Calculated properties

Compound	Symmetry	Case	Theory	Remark	Result
HF adsorbed on the Ni/Si-terminated NiSi(111) surface	-	-	detailed balance with unit sticking on r2SCAN+rVV10//rev-vdW-DF2	the same calculation in rev-vdW-DF2 missed its lab check on binding energies	log₁₀ of the desorption rate coefficient in s⁻¹ at 200 °C 11.3; log₁₀ of the desorption rate coefficient in s⁻¹ at 300 °C 11.7; log₁₀ of the desorption rate coefficient in s⁻¹ at 400 °C 11.9
adlayer of tmm on Ru(0001)	-	1.02 nm² cell, tmm: trimethylenemethane	rev-vdW-DF2	a forced packing, past saturation	work function at a coverage of 5.9 per nm² 4.49 eV; q$_{Bader}$ per adsorbate (average, 5.9 nm⁻²) -0.41 e
α-quartz silicon dioxide	P3$_{2}$21	Pb$_\text{Si}$ center, charge +1, spin 1/2, about C1 symmetry, nucleus: Si with 4 O at 1.60 to 1.64 Å, 3.35 Å from the atom with the most spin	r2SCAN on HSE06 geometries	HSE06, which gave the structure, may spread the hole too far	net spin within the atom's Voronoi cell -0.002 electrons
gaseous AlMe(tBu)	-	name: (tert-butyl)(methyl)aluminium	ωB97M-V//ωB97X-D3(BJ)	-	IP_ad 5.87 eV
the reaction SiBrI2* → SiI2* + Br* on Si-terminated C54-TiSi2(111)	-	-	harmonic transition-state theory on optB88-vdW//rev-vdW-DF2	the same calculation in rev-vdW-DF2 missed its lab check on barriers	log10(k$_{f}$/s⁻¹) at 200 °C 10.9; log10(k$_{f}$/s⁻¹) at 300 °C 11.2; log10(k$_{f}$/s⁻¹) at 400 °C 11.4; common logarithm of the rate constant of the back reaction in s⁻¹ per site, at 300 °C and unit coverages 10.8
InGaZnO$_{4}$ with an amorphous structure	-	In atom (bonded to 6 O; to 5 O without the defect; 2.58 Å from the defect) at interstitial H (charge +1; as a hydroxyl; nearest metals Zn at 2.5 Å, Zn at 2.5 Å, In at 2.6 Å, Zn at 2.7 Å and Ga at 3.1 Å)	HSE06 on r2SCAN geometries	such values missed their lab check, which had only other elements; a learned potential made the glass; includes a lasting rearrangement of the glass	¹¹⁵In NMR quadrupolar coupling parameter C_Q -143 MHz
pristine Ir(111) surface	-	reaction MoF6 → MoF5* + F* (dissociative adsorption), 1.02 nm² cell	transition-state theory on RPBE//r2SCAN+rVV10	r2SCAN+rVV10 missed its lab check on barriers; a lower path may exist; other bonds change too	decadic logarithm of the rate per available site in 1/s, from the gas phase over the barrier, at 1 Torr and 100 °C -17.3; decadic logarithm of the rate per available site in 1/s, from the gas phase over the barrier, at 1 Torr and 200 °C -13.5; decadic logarithm of the rate per available site in 1/s, from the gas phase over the barrier, at 1 Torr and 300 °C -11.0; decadic logarithm of the rate per available site in 1/s, from the gas phase over the barrier, at 1 Torr and 400 °C -9.2
clean NiAl(110) slab	-	Ti atom (bonded to 4 I, and to Ni of the surface) of intact adsorbed TiI4, coverage 1.08 per nm²	r2SCAN on r2SCAN+rVV10 geometries	at best metastable, as a reacted form is lower	atoms-in-molecules (AIM) charge on Ti in the ground state 1.48 e; Bader charge of Ti with the core hole (hole charge included) 1.09 e; ΔN$_{Bader}$ of the adsorbate (core-hole state minus ground state, overestimates charge transfer) 1.26
cyclo[C(O)CCHCH$_{2}$CCHCHCH$_{2}$](ads) + O(ads) → cyclo[C(O)CCHCHCCHCHCH$_{2}$](ads) + OH(ads) on Rh(211)	-	-	r2SCAN+rVV10//rev-vdW-DF2	not checked against measurements; the slab's lower magnetic state isn't used	Δ$_{r}$E for separately adsorbed species -0.47 eV
free pair of neutral copper and platinum atoms	-	lowest electronic state found	scalar-relativistic r2SCAN	-	E(HOMO) at a distance of 0.8 Å -5.32 eV; E(HOMO) at a distance of 0.9 Å -5.15 eV; E(HOMO) at a distance of 1 Å -4.93 eV; E(HOMO) at a distance of 1.1 Å -4.73 eV; E(HOMO) at a distance of 1.2 Å -4.60 eV; E(HOMO) at a distance of 1.3 Å -4.55 eV
dissociation of adsorbed CH$_{2}$ into adsorbed CH and H on Mo(110)	-	-	harmonic transition-state theory on rev-vdW-DF2	this method missed its lab check on barriers	log10(k$_{f}$/s⁻¹) at 200 °C 11.3; log10(k$_{f}$/s⁻¹) at 300 °C 11.5; log10(k$_{f}$/s⁻¹) at 400 °C 11.6; common logarithm of the rate constant of the back reaction in s⁻¹ per site, at 300 °C and unit coverages 4.9
Mo(C$_{6}$H$_{6}$)$_{2}$/hydroxylated m-HfO$_{2}$(-111), OH density 2.3 nm⁻² terminal and 2.3 nm⁻² bridging	-	coverage 0.76 per nm², intact	r2SCAN+rVV10	not checked against measurements	E$_{ad}$ (negative values indicate attraction to the surface) -0.84 eV
Si(100)-(2×1), with one OH and one H on each dimer, and every OH on the same side of the row	-	etch step (*Si)2(*SiH)Si(OH) + HCl(g) → (*Si)(*SiH)SiCl(OH) + *SiH (HCl breaking the Si-Si back bond), 1.18 nm² cell	transition-state theory on ωB97M-V//r2SCAN+rVV10	r2SCAN+rVV10 missed its lab check on barriers; a lower path may exist	log10 of the rate in s⁻¹ at which a free site reacts over the barrier with the gas at 1 Torr, 25 °C -27.6; log10 of the rate in s⁻¹ at which a free site reacts over the barrier with the gas at 1 Torr, 250 °C -14.5; log10 of the rate in s⁻¹ at which a free site reacts over the barrier with the gas at 1 Torr, 600 °C -7.4; log10 of the surface reaction rate constant in s⁻¹ at 25 °C, from the adsorbed state -24.7; log10 of the surface reaction rate constant in s⁻¹ at 250 °C, from the adsorbed state -8.5; log10 of the surface reaction rate constant in s⁻¹ at 600 °C, from the adsorbed state 0.2
amorphous ZrO2	-	reaction Zr-O + H2 → Zr-H + H-O of one molecule with one Zr-O bond, at one 2.07 Å bond picked for a low transition state, with the attacked Zr bonded to 6 O, and the leaving O to 3 Zr at angles of 126° and 129° to the bond	r2SCAN+rVV10	this method missed its lab check on reaction energies; a learned potential made the glass; other bonds change too; the search is unsure in glasses with a metal; the attacked bond doesn't fully break	reaction free energy (25 °C, 1 bar of each gas) 1.08 eV; reaction free energy (400 °C, 1 bar of each gas) 1.59 eV; reaction free energy (900 °C, 1 bar of each gas) 2.27 eV
reaction of H$_{3}$PO$_{4}$ with Ge(OH)$_{3}$–OSi(OH)$_{3}$ (model compound for oxidized SiGe) that cleaves the Ge–O linkage in aqueous solution	-	3 further explicit waters, etchant at 1 mol/L, associative path	LC-ωPBE-D3(BJ)/SMD//B3LYP-D4	this method missed its lab check	activation free energy at 25 °C (largest rise from the reactants or any earlier minimum) 41.9 kJ/mol; log10 of the Eyring rate constant per bond (s⁻¹) at 25 °C and 1 M etchant 5.4
metal-ferroelectric-metal stack of (001)-oriented P4mm BaTiO$_{3}$ and Ir(001) electrodes at zero bias	-	17 cation planes thick, ending in BaO, fcc Ir strained to fit the film, abrupt single-domain model	r2SCAN+rVV10	not checked against measurements; carriers spilled into the film in r2SCAN+rVV10, so barriers and fields reflect a pinned band edge, not the interface	out-of-plane polarization ratio P$_{mid}$-film/P$_{bulk}$ 123 %
interstitial O$_{2}$ in amorphous InGaZnO_x (In:Ga:Zn = 3:1:1)	-	at a site beside a void where it rests at charge 0 as a triplet O2 molecule, with O bonded to no metal, and O bonded to no metal	HSE06 (relaxed in HSE06)	a learned potential made the glass; not checked against measurements, and a related check on crystals missed; one site in one model	effective correlation energy U -0.34 eV
TiO$_{2}$ (anatase, 8 f.u. cell, 3 Ce in place of Ti)	-	one quasi-random cell, stress-free, space group P1	r2SCAN+rVV10	not checked against measurements; the anatase cell is probably only metastable; the anatase cell is partly reconstructed; functionals give different forms of the anatase cell; the relaxation didn't fully converge	theoretical E$_{g}$ 1.33 eV
H-covered GaN(0001)-2×2 with N adatoms	-	neutral B atom on Ga's site, 1.05 nm² cell	r2SCAN+rVV10	includes a rearrangement of the surface; the dopant has lost some of that site's bonds	Bader charge of the B atom (in the top atomic layer (a site that bears an adatom)) 2.25 e
non-crystalline Ta$_{2}$O$_{5}$ with 4.7 OH groups per square nanometre and Ru(EtCp) grafted onto O by reaction of 1,1′-diethylruthenocene with a surface O-H group (EtCpH eliminated)	-	reaction Ru(EtCp)* + H2 → RuH* + EtCpH, 1.27 nm² cell	HSE06-D3(BJ)//r2SCAN+rVV10	not checked against measurements; one patch of a glass that a learned potential made; the slab has a lower form	ΔE$_{r}$ for non-interacting reactants going to non-interacting products, with the surface annealed 3.93 eV
the gas-phase dissociation SnH(OH)3 → Sn(OH)3 + H	-	-	B2GP-PLYP-D3(BJ)//ωB97X-D3(BJ)	not checked against measurements	D_0 2.96 eV
gas-phase reaction GeH3(iBu) → GeH4 + Me2C=CH2	-	-	ωB97M-V//PBE0-D3(BJ)	not checked against measurements	enthalpy of activation at 298 K (one step) 367.5 kJ/mol; Gibbs activation energy of the one-step reaction at 298 K and 1 bar 370 kJ/mol; Gibbs activation energy of the one-step reaction at 500 K and 1 bar 371 kJ/mol; Gibbs activation energy of the one-step reaction at 700 K and 1 bar 371 kJ/mol
gas-phase dissociative ionization e⁻ + SnCl(NMe2)2 → SnCl(NMe2) + NMe2⁺ + 2 e⁻	-	-	PBE0-D3(BJ)//ωB97X-D3(BJ)	not checked against measurements; a ground state's spin is unsure; the ion is taken intact, though it has a lower isomer	E$_{th}$ (thermochemical, 0 K) 9.38 eV
gaseous WF	-	-	PBE0-D3(BJ)	-	energy of the quartet relative to the sextet 62.4 kJ/mol